Simulation summary

crystal, space group, case, method, remark, ΔH_f [eV per atom], lab value
Pd2Ni2SiGe3, Pm, -, r²SCAN+rVV10, doubtful: it includes the strain energy of another functional's geometry, -0.4, -
ordered Mg0.5Cd0.5Te, I-42d, -, revPBE+D3(BJ), -, -0.5, -
Tl2CsScF6, I4/m, -, MS2, doubtful: it includes the strain energy of another functional's geometry, -2.7, -
ordered Ba0.5Sr0.5RuO3, Imm2, -, LDA, -, -2.1, -
CoAlNi, P3m1, -, revPBE, doubtful: it includes the strain energy of another functional's geometry, -0.1, -
ordered Sr3Si0.5Ge0.5O, Imm2, -, SevenNet-l3i5 (machine-learned potential), -, -1.4, -
antifluorite Na2Se, Fm-3m, -, PET-OMat-S (machine-learned potential), -, -1.1, formation enthalpy -343.2 kJ/mol
Nb2Ni12P7, P-6, -, PBE, -, -0.6, -
BaPbTi2O6, P4/mmm, -, PBE, -, -2.7, -
Sr4Co2In2O9, Fmmm, -, PBE+U, -, -2.3, -
Ru11Ni, Pmm2, -, SevenNet-l3i5 (machine-learned potential), -, 0.0, -
InSb3SeTe5, Pm, -, PET-OMat-S+D3(BJ) (machine-learned potential), -, -0.2, -
Mg3Zn4O7, Cm, "43% unlike-species pairs, Cm ordering", MACE-MPA-0 (machine-learned potential), -, -2.1, -
HfWO5, I4mm, -, vdW-DF-cx, -, -2.7, -
In5Ga3Te3Se5, Cm, -, LDA, doubtful: it includes the strain energy of another functional's geometry, -0.4, -
FeCSe3, R-3c, -, PBE, doubtful: it includes the strain energy of another functional's geometry, 0.4, -
ordered TaWSe3.5Te0.5, P1, -, PBE, doubtful: it includes the strain energy of another functional's geometry, -0.6, -
Au2CuSn3, Cm, -, r²SCAN, -, -0.1, -
CoPdGe, P4/nmm, -, PBEsol, -, -0.4, -
Sc2AlN3, Cm, -, PBE, doubtful: it includes the strain energy of another functional's geometry, -1.5, -
8H-SiC, P63mc, -, PET-OMat-S (machine-learned potential), -, -0.3, "SiC (3C, F-43m): formation enthalpy -62.7 kJ/mol, or -0.325 eV/atom (298 K)"
Sn2GeS3, P-3m1, -, MACE-MPA-0 (machine-learned potential), -, -0.3, -
PrNi3Ga2, P-62m, -, PBE, -, -0.5, -
Be2YN2Cl, P-6m2, -, PET-MAD-S 1.6+D3(BJ) (machine-learned potential), -, -1.2, -